1. reaction Ru(CH3)Cp(CO)2* + H* → RuCp(CO)2* + CH4* on Ru(0001) precovered with 10.1 H per nm², 1.59 nm² cell: rev-vdW-DF2 (remark: this method missed its lab check on clean surfaces' barriers; the search may have missed a lower arrangement of the layer; the clean surface's value is doubtful; the clean surface's cell may differ in width) ΔΔE_TS (covered − clean, each vs. gas phase) 0.31 eV
2. amorphous InGaZnO_x (In/Ga/Zn molar ratio 1/2/1), O atom (bonded to 2 In and 1 Zn; 3.14 Å from the defect) at interstitial H (charge -1; as H on metal; nearest metals Zn at 1.7 Å, Ga at 1.9 Å, Zn at 2.4 Å, Ga at 2.5 Å and In at 3.4 Å): r²SCAN (remark: such values missed their lab check; a learned potential made the glass; usually not the lowest form at this charge) ¹⁷O quadrupole coupling C_Q (eQV_zz/h) -3.90 MHz, η (EFG) 0.88
3. cubic BN, point defect Cr_B, charge 0, spin 3/2, about C2v symmetry, nucleus: B with 4 N at 1.53 to 1.58 Å, 2.6 Å from the atom with the most spin, mean of 2 alike: DD-PBE0 on HSE06 geometries ¹¹B Fermi contact term A_iso 5.31 MHz, axial part b of the boron-11 hyperfine tensor (where A∥ = a + 2b) 1.34 MHz, ¹¹B nuclear quadrupole coupling eQV_zz/h 0.27 MHz, atomic spin population (Voronoi partitioning) 0.012 electrons
4. ScBr on a ScSi(010) surface terminated by both Sc and Si atoms (indexed with c < a < b): optB88-vdW//rev-vdW-DF2 (remark: the same calculation in rev-vdW-DF2 missed its lab check) formation energy relative to Sc(s), HBr(g) and H₂(g) -1.92 eV
5. freestanding Hf₀.₅Zr₀.₅O₂ membrane with (1̄11) faces and 6 cation layers, derived from the monoclinic P21/c polymorph, Hf and Zr in alternate planes, with 2 H2O taken up on each face, doped with 1 Sr for Hf and 1 O vacancy per 44 Å² cell, dopants in the middle layers: r2SCAN+rVV10 (remark: not checked against measurements; sensitive to the arrangement of H; the k-mesh can miss a band edge) ionisation potential at the surface with the higher vacuum level before doping 6.53 eV, ionisation potential at the surface with the lower vacuum level before doping 6.61 eV, electron affinity at the face with the higher vacuum level before doping 2.54 eV, electron affinity on the side that had the lower vacuum level in the undoped film 2.61 eV, calculated band gap (counting any surface states) 3.99 eV
6. hydroxylated bixbyite In2O3(111), with 3.4 bridging OH per nm², reaction OH* + H2O2 → OOH* + H2O (surface group's replacement), 1.78 nm² cell: r2SCAN+rVV10 (remark: the saddle may be that of another motion) ΔZPE‡ (transition state minus adsorbed state) -0.06 eV, zero-point energy correction to the transition-state energy relative to the separated reactants 0.02 eV
7. reaction of adsorbed AlI₃ with adsorbed CuCl to form adsorbed AlClI₃ and an adsorbed copper atom on Al/Cu-terminated θ-CuAl₂(101): RPBE//rev-vdW-DF2 (remark: this method puts whole depositions too far uphill) ΔE of reaction with adsorbates at infinite separation 0.43 eV
8. gallium zinc oxide (amorphous, 2 Ga per 1 Zn), O atom (of a hydroxyl; neighbours Ga at 1.86 Å (which has 4 O), Zn at 1.93 Å (4 O); H at 1.001 Å; 1.0 Å from the defect) at interstitial H (charge +1; as a hydroxyl; nearest metals Zn at 2.3 Å, Ga at 2.4 Å, Zn at 2.6 Å, Zn at 2.8 Å and Ga at 3.1 Å), 1 eV broadening, energy scale calibrated to ZnO's measured peak: r2SCAN with half a core hole (remark: such values missed their lab check; a learned potential made the glass) E_onset (O K-edge, σ = 0.25 Mb) 534.10 eV, centre of gravity of the oxygen K-edge X-ray absorption spectrum over 528–548 eV 540.68 eV, E_peak (O K-edge XAS, peak 1 of 2) 541.4 eV, O K-edge photoabsorption peak location (no. 2 of 2) 546.8 eV
9. chromium-doped wurtzite GaN (16.7% of cation sites), stress-free, one quasi-random Ga40Cr8N48 cell, uniform polarization reversal through the layered hexagonal structure: r2SCAN+rVV10 (remark: not checked against measurements) polarization switching barrier 335.7 meV per formula unit, energy of the switched state relative to the initial state, with the dopant sites unchanged 3.7 meV per formula unit
10. antipolar Pbca phase of ZrO₂ with Ag substituted on 6.25% of the cation sites and 4.69% of the O sites vacant for charge compensation, stress-free, one quasi-random Zr30Ag2O61 cell: HSE06 on r2SCAN+rVV10 geometries (remark: not checked against measurements) calculated band gap (counting any defect levels) 3.99 eV
11. wurtzite AlN, point defect Al_N, net spin 0 μB at charge +4 and 1 μB at charge +3: r²SCAN (remark: the same atoms are lower as another defect; one charge is never the lowest (negative U); an unsure charge correction; such values missed their lab check) reorganisation energy λ for q = +4, starting at the q = +3 equilibrium geometry 1.41 eV, reorganisation energy λ for q = +3, starting at the q = +4 equilibrium geometry 1.12 eV
12. outward diffusion of C at the Si-terminated C49-TiSi2(021) surface, axes a < c < b, 1.2 C atoms/nm², from its most stable site up to 2.37 Å deep to that on the surface: r2SCAN+rVV10 on rescaled rev-vdW-DF2 geometries (remark: not checked against measurements; the real surface would probably be partly covered by its own adatoms) overall ΔE‡ (no ZPE correction) 0.75 eV
13. SiO₂, struck O lattice atom, α-quartz structure, bonded to 2 Si, 180-atom cell at 0 K, kicked about 3° off the line of one of its bonds, towards that neighbour, 3° from pointing at a bonded neighbour, 71° from the c axis, on a line that passes 0.1 Å from the Si atom 1.6 Å ahead, one trajectory after a recoil of 51.4 eV: r2SCAN molecular dynamics (remark: the pseudopotentials are a few % off in the closest collision) recoil atom kinetic energy after 313.14 fs 0.04 eV, recoil atom kinetic energy after 470.82 fs 0.02 eV, recoil atom kinetic energy after 702.04 fs 0.01 eV
14. reactant complex of the gas-phase abstraction Ir(acac)(CO)2 + F → Ir(CH3C(O)CHC(CH2)O)(CO)2 + HF, doublet; acac: acetylacetonate: ωB97M-V//ωB97X-D3(BJ) (remark: not checked against measurements) relative enthalpy ΔH at 298 K (isolated reactants taken as zero) -209.8 kJ/mol
15. yttrium aluminum garnet (Al₅Y₃O₁₂), yttrium-site vanadium: DD-RSH-CAM (remark: less sure for a partly filled d or f shell; a charge may not be stable; the carriers may be the host's own; the host's gap may be too wide; this method missed its lab check) E(−1/−2) - E_VBM 7.96 eV, E_CBM - E(−1/−2) 0.12 eV
16. indium gallium oxide (amorphous, 1 In per 5 Ga), O atom (bonded to 2 In and 2 Ga; 3.05 Å from the defect) at an O vacancy holding one H (charge +1; as H on metal; the missing O was bonded to 1 In and 2 Ga; nearest metals Ga at 1.7 Å, In at 2.1 Å, Ga at 2.3 Å, Ga at 3.2 Å and Ga at 3.4 Å): r²SCAN (remark: such values missed their lab check; a learned potential made the glass) ¹⁷O quadrupole coupling C_Q (eQV_zz/h) 2.06 MHz, η (EFG) 0.60